First-principles data

r2SCAN on HSE06 geometries run on wurtzite AlN, defect pair of Sc at the Al position and a native N interstitial, charge +2, spin 1/2, about Cs symmetry, nucleus: Al with 4 N at 1.83 to 1.93 Å, 1.93 Å from the atom with the most spin, mean of 2 alike (remark: the isotropic part lacks core polarization) finished: ²⁷Al Fermi contact coupling A_iso = 30.1 MHz, ²⁷Al dipolar hyperfine coupling b (A∥ = a_iso + 2b) = 7.60 MHz